First-principles data

| Crystal | System | Method | Remark | ¹⁷O NMR quadrupolar coupling parameter C_Q [MHz] |
|---|---|---|---|---|
| non-crystalline InGaZnO₄ | O atom (bonded to 1 Ga and 2 Zn; to 1 In, 1 Ga and 2 Zn without the defect; 3.49 Å from the defect) at interstitial H (charge -1; as H on metal; nearest metals Zn at 1.7 Å, Ga at 1.7 Å, Ga at 3.1 Å, In at 3.4 Å and In at 3.4 Å) | HSE06 on r²SCAN geometries | such values missed their lab check; a learned potential made the glass; usually not the lowest form at this charge; includes a lasting rearrangement of the glass; the sign means little, as η is near 1 | -2.87 |